DFT results

trigonal indium scandium nitride InSc$_2$N$_3$ (P3m1), (11-20)-oriented surface, film thickness 5.2 Å by HSE06 => ionization potential (IP) 4.6 eV
BrPW, nanosheet by PBE (remark: doubtful) => ionization potential (IP) 3.2 eV
hexagonal In$_2$SSe (P6$_3$mc), nanosheet, 1 layer thick by LDA (remark: doubtful) => ionization potential (IP) 6.6 eV
PbCdSeTe (R3m), (11-20) surface, 4.3 Å film by r2SCAN => ionization potential (IP) 5.3 eV